DFT results

Q: What does r²SCAN give for a C dangling bond (backed by three Si, a C adatom over a second-layer C) with B in place of the C near the interface of SiO2 on the polar faces of 4H-SiC (0.4 Å into the amorphous SiO2 from interface 1, the Si face, (0001), of 4H-SiC against SiO2) (remark: one site in one model; shallow levels aren't counted)?
A: The stable charge across the gap of 4H-SiC is 0.00 e.